{"compound": "amorphous Al2O3 with 7.2 OH per 100 Å² of surface", "system": "reaction AlMe3 → AlMe2* + Me* (AlMe3 = trimethylaluminium) at a full inhibitor layer of bis(dimethylamino)dimethylsilane (bound by SiMe2(NMe2)2 + H* → SiC4H12N* + C2H7N; 1.8 per nm²), simulation cell cross-section 1.11 nm²", "method": "optB88-vdW//r2SCAN+rVV10", "remark": "not checked against measurements; from a constrained structure, not a true saddle; one patch of a glass that a learned potential made; the slab has a lower form; the true top may be higher", "ETS relative to the separated reactants [eV]": -0.31, "activation energy Ea referenced to the adsorbed state [eV]": 1.39, "ΔETS = ETS(with inhibitor) − ETS(without inhibitor), best site on each surface [eV]": 0.87}
{"compound": "clean (0001) facet of Ru", "system": "reaction [C4H9S]* + Ru(chd)(CO)3 → [C4H9S]Ru(chd)(CO)2* + CO (Ru(chd)(CO)3 = tricarbonyl(1,3-cyclohexadiene)ruthenium) at a full inhibitor layer of butanethiol (bound by BuSH → C4H9S* + ½ H2; 5.7 per nm²), simulation cell cross-section 1.57 nm²", "method": "r2SCAN+rVV10", "remark": "not checked against measurements; from a constrained structure, not a true saddle", "ETS relative to the separated reactants [eV]": 5.97, "activation energy Ea referenced to the adsorbed state [eV]": 6.44}
{"compound": "model SiOCH: methylated a-SiO2, 2.8 Si-CH3 nm⁻², 1.4 OH nm⁻²", "system": "reaction [C2H3O2]* + CoCp2 → C5H5* + [C2H3O2]Co(C5H5) (CoCp2 = bis(cyclopentadienyl)cobalt) at a full inhibitor layer of acetic acid (bound by AcOH + OH* → C2H3O2* + H2O; 0.7 per nm²), simulation cell cross-section 1.45 nm²", "method": "rev-vdW-DF2//r2SCAN+rVV10", "remark": "not checked against measurements; a higher saddle may lie on the way; from a constrained structure, not a true saddle; its electronic state is in doubt; one patch of a glass that a learned potential made; the slab may have a lower form", "ETS relative to the separated reactants [eV]": 2.42, "activation energy Ea referenced to the adsorbed state [eV]": 2.97}
{"compound": "amorphous Si3N4 film surface with NH2 and NH site densities of 4.3 and 4.3 nm⁻², respectively", "system": "reaction [C2H3O2]* + Hf(NMe2)4 → NMe2* + [C2H3O2]Hf(NMe2)3 (Hf(NMe2)4 = tetrakis(dimethylamido)hafnium) at a full inhibitor layer of acetic acid (bound by AcOH + NH2* → C2H3O2* + NH3; 4.3 per nm²), less one molecule per cell,, simulation cell cross-section 1.16 nm²", "method": "rev-vdW-DF2//r2SCAN+rVV10", "remark": "not checked against measurements; from a constrained structure, not a true saddle; its edge-sharing tetrahedra may be unusually reactive; one patch of a glass that a learned potential made; the slab has a lower form", "ETS relative to the separated reactants [eV]": 0.52, "activation energy Ea referenced to the adsorbed state [eV]": 1.46}
{"compound": "bare W(110)", "system": "reaction Hf(NMe2)4 → C8H23HfN4* + H* (by C-H scission; Hf(NMe2)4 = tetrakis(dimethylamido)hafnium) at a full inhibitor layer of benzaldehyde (bound by benzaldehyde → C7H5O* + ½ H2; 2.0 per nm²), less one molecule per cell,, 1.48 nm² cell", "method": "rev-vdW-DF2//r2SCAN+rVV10", "remark": "not checked against measurements", "ETS relative to the separated reactants [eV]": -1.22, "activation energy Ea referenced to the adsorbed state [eV]": 0.70, "ΔETS = ETS(with inhibitor) − ETS(without inhibitor), best site on each surface [eV]": 1.82, "energy change of reaction from isolated reactants to adsorbed products [eV]": -2.57}
{"compound": "amorphous HfO2 with 6.7 OH per nm²", "system": "reaction [C5H13O2Si]* + Ru(tmm)(CO)3 → [C5H13O2Si]Ru(tmm)(CO)2* + CO (Ru(tmm)(CO)3 = tricarbonyl(trimethylenemethane)ruthenium) at a full inhibitor layer of trimethoxy(propyl)silane (bound by Si(nPr)(OMe)3 + H* → SiC5H13O2* + CH4O; 2.5 per nm²), 1.19 nm² cell", "method": "optB88-vdW//r2SCAN+rVV10", "remark": "not checked against measurements; one patch of a glass that a learned potential made", "ETS relative to the separated reactants [eV]": 1.07, "activation energy Ea referenced to the adsorbed state [eV]": 1.74, "energy change of reaction from isolated reactants to adsorbed products [eV]": 0.99, "reaction energy from the separated reactants to the separated products [eV]": 1.01}